First-principles data

[DFT-PBEsol] Mn4Co3 (space group R-3), neutral Co-on-Mn antisite (next to 8 Mn), 28-atom cell, Co-rich (remark: doubtful): formation energy = 0.0 eV
[rev-vdW-DF2] Ba5InAl5 (space group P-6m2), Sn substituting for Al (4-fold site), 1 in 15 (remark: doubtful: it includes the strain energy of another functional's geometry): ΔE_sub = -0.3 eV
[DFT-PBEsol] SrMgCu2Ga2 (space group P-3m1): bulk modulus B = 63 GPa
[DFT-r2SCAN] MnNi5, slab cut parallel to the (10-10) plane, ~7 Å thick ({11-20} of the parent hexagonal lattice): DOS within ~0.2 eV of E_F = 0.899 states/eV per atom, degree of spin polarisation around E_F = -56.27 %, largest local magnetic moment (spin contribution) = 3.586 μ_B
[DFT-r2SCAN] KLaTi2O6 (space group P4/mmm), v_Ti^{0}, 40-atom cell, chemical potentials of the pure elements: formation energy = 15.8 eV
[DFT-HSE06] GaP (space group P42/mnm), Se substituting for P, 1 in 16 (remark: doubtful: it includes the strain energy of another functional's geometry): ΔE_sub = 0.9 eV
[DFT-r2SCAN] Sr2GaTe4 (space group P21/m): cell volume per atom = 34 Å³ per atom
[DFT-PBEsol] YbAl2 (space group Fd-3m), neutral O interstitial, 24-atom cell (remark: doubtful: the average over energy may be far from the value at the Fermi level itself, and can even change the other way): DOS within ~0.4 eV of E_F = 2.987 states/eV per atom